{"formula": "hydrolysis of the Ge–Si bond in the SiGe cluster model Ge(SiH₃)(OH)₂-SiH₃ by H2O in aqueous solution", "case": "+6 explicit H2O, pure H2O, associative, not the lowest path found", "xc": "PBE0-D3(BJ)/SMD//B3LYP-D4", "remark": "this method missed its lab check; the vibrations don't confirm a saddle; ωB97M-V's barriers for Ge and SiGe are far above those from measured etch rates", "free energy of activation ΔG_act (25 °C, max. rise from reactants or any prior minimum) [kJ/mol]": 141.9}
{"formula": "amorphous 1:1:4 indium-gallium-zinc oxide", "case": "Zn atom (bonded to 4 O; 3.46 Å from the defect) at an O vacancy holding one H (charge +1; as H on metal; the missing O was bonded to 1 In and 2 Zn; nearest metals Zn at 1.7 Å, Zn at 1.7 Å, Zn at 2.8 Å, In at 3.0 Å and In at 3.3 Å)", "xc": "r²SCAN", "remark": "not checked against measurements; a learned potential made the glass; includes a lasting rearrangement of the glass; without the cell's charged background, about 0.2 eV higher per unit of positive charge; with the core hole its sign may differ", "ΔEB(Zn 1s, initial state) with respect to the pristine-film Zn average [eV]": -0.68, "initial-state chemical shift of the Zn 1s XPS binding energy from the same atom's defect-free value [eV]": -0.20}
{"formula": "beta-Ga2O3", "sg": "C2/m", "case": "Co on Ga's site, on the Ga site with 6 O neighbours at a mean 2.00 Å, net spin 1 μB at charge +1 and 0 μB at charge 0", "xc": "DD-r2SCAN", "remark": "the spin is unsure; a lower electronic state was found; such values missed their lab check", "structural relaxation energy of the q = +1 state from the atomic positions of the q = 0 state [eV]": 0.69, "S (q = +1, from the q = 0 geometry)": 11, "accepting-mode phonon energy ħΩ for charge state +1, along the +1/0 configuration coordinate [meV]": 52, "structural relaxation energy of the q = 0 state from the atomic positions of the q = +1 state [eV]": 0.73, "S (q = 0, from the q = +1 geometry)": 12, "accepting-mode phonon energy ħΩ for charge state 0, along the +1/0 configuration coordinate [meV]": 54}
{"formula": "GaSb (gallium antimonide)", "sg": "F4̄3m, cubic", "case": "substitutional Be on the Ga site at the Sb-core 30° Shockley partial, Burgers vector 1/6⟨112⟩, line along ⟨110⟩, glide plane (111), core structure: glide set, with its core atoms paired along the line, one defect per 17.3 Å of line", "xc": "r²SCAN", "remark": "this method missed its lab check in Si; includes the potential of a charged line, which depends on the cell", "dislocation binding energy of the defect with charge -1, positive if attractive [eV]": 0.18}
{"formula": "HfZrO₄ (HZO)", "sg": "Cmmm, orthorhombic", "case": "W_Zr", "xc": "HSE06", "minimum W–O interatomic distance in charge state -3 [Å]": 2.04, "W displacement from the ideal lattice site, charge state -3 [Å]": 0.27}
{"formula": "elementary step SiCl₄* → SiCl₃* + Cl* on RuSi(110) (CsCl structure, Ru/Si termination) precovered with 14.4 Si nm⁻²", "case": "lateral cell area: 0.97 nm²", "xc": "harmonic transition-state theory on RPBE//rev-vdW-DF2", "remark": "DFT didn't follow the whole path; the reactant is unbound in this method, so this means little", "log10 of the forward rate coefficient in s⁻¹ at 200 °C": 0.4, "log10 of the forward rate coefficient in s⁻¹ at 300 °C": 2.5, "log10 of the forward rate coefficient in s⁻¹ at 400 °C": 4.0}
{"formula": "interstitial Zn near the interface of amorphous Al2O3 on amorphous InGaZn4O7", "case": "0.7 Å into the amorphous Al2O3 from interface 1, bonded to 4 O at charge +2", "xc": "HISS", "remark": "one site in one model; shallow levels aren't counted; includes a wider rearrangement of the stack", "lowest-formation-energy charge state across the whole amorphous InGaZn₄O₇ band gap [e]": 2}
{"formula": "oxygen vacancy near the SiO₂/GaN(11̄00) interface", "case": "site in the amorphous SiO₂ film, 3.9 Å off interface 1, CN = 2 (Si)", "xc": "TASK", "remark": "one site in one model; the same calculation in HSE06 missed its lab check", "+2/0 CTL relative to the GaN VBM [eV]": 0.55}